[RPBE on r2SCAN geometries] Ni2Al3 (P-3m1), Ta replacing Ni, rich limits set by the pure elements or spontaneous vacancies, ignoring other compounds (remark: not checked against measurements; may not be converged with the cell's size): defect formation energy of dissolved Ta, Ni-rich chemical potentials, bulk Ta reference = 3.71 eV, defect formation energy of dissolved Ta, Al-rich chemical potentials, bulk Ta reference = 2.22 eV
[r2SCAN] an extra Mo atom in amorphous sp²-bonded BN, charge 0, mean over cells' lowest sites (remark: not checked against measurements; the glass is a bond-switching model; the glass settled further in some cells): dissolution energy relative to bulk Mo = 2.78 eV, insertion energy relative to an isolated Mo atom = -2.83 eV
[r2SCAN+rVV10 on r2SCAN geometries] excess Ir atom in non-crystalline HfAl2O5, charge 0, mean over cells' lowest sites (remark: not checked against measurements; a learned potential made the glass; the glass settled further in some cells): dissolution energy relative to bulk Ir = 3.78 eV, insertion energy relative to an isolated Ir atom = -3.80 eV
[r2SCAN] W (Im-3m), interstitial Ar, most stable site, Ar next to 4 W, Ar taken from Ar gas (remark: not checked against measurements; the small cell strains the interstitial, raising its energy): solution energy E_sol excluding zero-point energy = 15.41 eV, ZPE-corrected solution energy = 15.49 eV
[optB86b-vdW on r2SCAN geometries] VN (P-6m2), Mn on N's site, rich limits set by the pure elements or spontaneous vacancies, ignoring other compounds (remark: not checked against measurements): defect formation energy of dissolved Mn, V-rich chemical potentials, bulk Mn reference = 4.33 eV, defect formation energy of dissolved Mn, N-rich chemical potentials, bulk Mn reference = 7.07 eV
[HSE06 on r2SCAN geometries] Pt dissolved interstitially in amorphous silicon nitride SiN:H with 20% H, charge +2, Fermi level at mid-gap, mean over cells' lowest sites (remark: not checked against measurements; the glass is a bond-switching model; the glass settled further in some cells; charge or spin leaves the guest in some cells; this method may prefer other sites): insertion energy relative to an isolated Pt atom = -1.67 eV
[r2SCAN+rVV10] vitreous GeO2, one He atom, at one cell's lowest site, centred 3.1 Å from the nearest atom of the undisturbed glass, closest contact He to O 3.09 Å (remark: not checked against measurements; a learned potential made the glass): energy of solution from the gas phase (negative if energetically favourable) = -0.03 eV, E_sol(with ZPE) − E_sol(without ZPE) = 0.01 eV
[RPBE on rescaled r2SCAN geometries] Au (gold) (Fm-3m), bound vacancy–chlorine pair, Cl next to 12 Au, including the vacancy's formation, Cl taken from HCl with release of H2 (remark: not checked against measurements): solution energy E_sol excluding zero-point energy = 2.22 eV, ΔE_sol (with r2SCAN ZPE correction) = 2.20 eV
[r2SCAN+rVV10 on r2SCAN geometries] excess Ca atom in non-crystalline Al3O3N, charge 0, mean over cells' lowest sites (remark: not checked against measurements; a learned potential made the glass): dissolution energy relative to bulk Ca = -0.18 eV, insertion energy relative to an isolated Ca atom = -2.42 eV
[r2SCAN] CuAl2 (copper dialuminide) (I4/mcm), Bi replacing Al (remark: not checked against measurements): solution energy of Bi relative to bulk Bi and bulk Al = 1.68 eV
[r2SCAN] Nb4N3 (I4/mmm), interstitial Au (remark: not checked against measurements): dissolution energy of Au, referenced to bulk Au = 5.25 eV
[r2SCAN+rVV10] amorphous Ta2O5, one Ne atom, at one cell's lowest site, centred 2.55 Å from the nearest atom of the undisturbed glass, closest contact Ne to O 2.63 Å (remark: not checked against measurements; a learned potential made the glass): energy of solution from the gas phase (negative if energetically favourable) = -0.09 eV, E_sol(with ZPE) − E_sol(without ZPE) = 0.02 eV
[PBE0-D3(BJ) on r2SCAN+rVV10 geometries] vitreous Nb2O5, one triplet O2 molecule, at one cell's lowest site, centred 2.83 Å from the nearest atom of the undisturbed glass, closest contact O to Nb 2.82 Å (remark: not checked against measurements; a learned potential made the glass; the search can miss sites where the gas takes an electron or reacts): energy of solution from the gas phase (negative if energetically favourable) = -0.25 eV
[r2SCAN] RuSi (ruthenium monosilicide) (Pm-3m), La replacing Ru, rich limits set by the pure elements or spontaneous vacancies, ignoring other compounds (remark: not checked against measurements): defect formation energy of dissolved La, Ru-rich chemical potentials, bulk La reference = 5.47 eV, defect formation energy of dissolved La, Si-rich chemical potentials, bulk La reference = 5.20 eV
[optB86b-vdW on r2SCAN geometries] Ti2CN (I41/amd), Sn replacing Ti, an ordered alloy (remark: not checked against measurements): solution energy of Sn relative to bulk Sn and bulk Ti = 6.53 eV
[RPBE on r2SCAN geometries] IrO2 (P42/mnm), Pt on Ir's site, rich limits set by the pure elements or spontaneous vacancies, ignoring other compounds (remark: not checked against measurements): defect formation energy of dissolved Pt, Ir-rich chemical potentials, bulk Pt reference = 1.07 eV, defect formation energy of dissolved Pt, O-rich chemical potentials, bulk Pt reference = -0.76 eV
[optB86b-vdW on r2SCAN geometries] W2C (tungsten hemicarbide) (P-31m), Fe interstitial defect (remark: not checked against measurements): dissolution energy of Fe, referenced to bulk Fe = 2.84 eV
[HSE06 on r2SCAN geometries] an extra Mn atom in amorphous HfSiO4, charge +4, Fermi level at mid-gap, mean over cells' lowest sites (remark: not checked against measurements; a learned potential made the glass; charge or spin leaves the guest in some cells; this method may prefer other sites): insertion energy relative to an isolated Mn atom = 0.77 eV
[HSE06 on r2SCAN geometries] an extra Sb atom in amorphous AlN, charge -1, Fermi level at mid-gap, mean over cells' lowest sites (remark: not checked against measurements; a learned potential made the glass): insertion energy relative to an isolated Sb atom = 1.49 eV
[r2SCAN] NbC (Fm-3m), interstitial N, most stable site, N next to 1 C, N taken from N2 gas (remark: not checked against measurements; the defect's cell may have distorted, which slightly raises its energy): solution energy E_sol excluding zero-point energy = 3.64 eV, ZPE-corrected solution energy = 3.70 eV
[DD-PBE0 on r2SCAN geometries] excess Mo atom in non-crystalline MgSiO3, charge +2, Fermi level at mid-gap, mean over cells' lowest sites (remark: not checked against measurements; a learned potential made the glass; the glass settled further in some cells): insertion energy relative to an isolated Mo atom = -3.40 eV
[RPBE on r2SCAN geometries] HfB2 (hafnium diboride) (P6/mmm), Cr interstitial defect (remark: not checked against measurements; may not be converged with the cell's size; it pushes an atom of B off its site): dissolution energy of Cr, referenced to bulk Cr = 9.56 eV
[RPBE on r2SCAN geometries] V2N (P-31m), interstitial Zn (remark: not checked against measurements): dissolution energy of Zn, referenced to bulk Zn = 5.16 eV
[r2SCAN] Ta4N5 (I4/m), Y on Ta's site, rich limits set by the pure elements or spontaneous vacancies, ignoring other compounds (remark: not checked against measurements): defect formation energy of dissolved Y, Ta-rich chemical potentials, bulk Y reference = -0.51 eV, defect formation energy of dissolved Y, N-rich chemical potentials, bulk Y reference = -2.47 eV